Computed values

Y2Ag2Ga [#65] by DFT-HSE06 (remark: without LO-TO splitting) => highest zone-center phonon 174 cm-1
MgNiAl2 [Cmcm] by DFT (LDA) => density of states within about 0.2 eV of the Fermi level 0.346 states/eV per atom